Q: What does r2SCAN+rVV10 give for Pm-3m Ni3Si(110) on Pm-3m YPd3(110), fit 3?
A: The work of separation is 3.79 J/m^2, the shortest nearest-neighbor distance across the interface is 2.37 angstrom and the contact potential difference Φ(Ni<sub>3</sub>Si) − Φ(YPd<sub>3</sub>) is -0.267 eV.

Task: estimate the r2SCAN+rVV10 result for SrN<sub>2</sub>O<sub>6</sub>(100) (Pa-3) on RbI(100) (Fm-3m).
Answer: work of separation 0.285 J/m^2, shortest nearest-neighbor distance across the interface 2.91 angstrom and interface dipole barrier 1.08 eV

Q: What does r2SCAN+rVV10 give for FeAs<sub>2</sub>(101) (Pnnm) on PbTiO<sub>3</sub>(100) (Pm-3m)?
A: The work of separation is 1.06 J/m^2, the shortest nearest-neighbor distance across the interface is 1.89 angstrom and the interface dipole barrier is 0.694 eV.

Task: estimate the r2SCAN+rVV10 result for LaSb(100) (Fm-3m) on BaS(100) (Fm-3m) (remark: this method failed a lab check: work of separation).
Answer: work of separation 1.03 J/m^2

Q: What does r2SCAN+rVV10 give for TiO<sub>2</sub>(101) (anatase structure) covered by Cu<sub>3</sub>Au(111) (remark: this method failed a lab check: a work of adhesion's change between two substrates)?
A: The work of separation is 0.680 J/m^2, the min(W<sub>sep</sub>, 2γ_metal) is 0.678 J/m^2 and the wetting angle is 126 deg.

Q: What does r2SCAN+rVV10 give for CdS(111)A (F-43m) on Bi<sub>2</sub>Se<sub>3</sub>O<sub>10</sub>(100) (C2/c)?
A: The work of separation is 0.742 J/m^2, the shortest nearest-neighbor distance across the interface is 2.28 angstrom and the interface dipole barrier is -1.21 eV.

Q: What does r2SCAN+rVV10 give for P(010) (Cmce) on Bi<sub>2</sub>SiO<sub>5</sub>(110) (Cmc2<sub>1</sub>)?
A: The work of separation is 0.339 J/m^2, the shortest nearest-neighbor distance across the interface is 3.15 angstrom and the interface dipole barrier is 0.488 eV.

Q: What does r2SCAN+rVV10 give for Pt(110) (Fm-3m) on HoTl(110) (Pm-3m), fit 2?
A: The work of separation is 4.32 J/m^2, the shortest nearest-neighbor distance across the interface is 2.54 angstrom and the contact potential difference Φ(Pt) − Φ(HoTl) is 1.64 eV.

Task: estimate the r2SCAN+rVV10 result for Zr-ended SrZrO<sub>3</sub>(101) (orthorhombic perovskite type) covered by Nb(110) (remark: this method failed a lab check: a work of adhesion's change between two substrates).
Answer: work of separation 1.80 J/m^2, min(W<sub>sep</sub>, 2γ_metal) 1.80 J/m^2 and wetting angle 106 deg

Q: What does r2SCAN+rVV10 give for BaO-ended BaZrO<sub>3</sub>(001) (cubic perovskite type) covered by Ta(110) (remark: this method failed a lab check: a work of adhesion's change between two substrates)?
A: The work of separation is 1.08 J/m^2, the min(W<sub>sep</sub>, 2γ_metal) is 1.08 J/m^2 and the wetting angle is 128 deg.

Task: estimate the r2SCAN+rVV10 result for LaRu<sub>2</sub>(100) (Fd-3m) on SrNbO<sub>3</sub>(010) (Pnma).
Answer: work of separation 2.90 J/m^2, shortest nearest-neighbor distance across the interface 2.14 angstrom and contact potential difference Φ(LaRu<sub>2</sub>) − Φ(SrNbO<sub>3</sub>) 1.78 eV

Task: estimate the r2SCAN+rVV10 result for PtS<sub>2</sub>(0001) (P-3m1) on Al<sub>4</sub>CO<sub>4</sub>(110) (Cmc2<sub>1</sub>).
Answer: work of separation 0.307 J/m^2, shortest nearest-neighbor distance across the interface 2.53 angstrom and interface dipole barrier -0.394 eV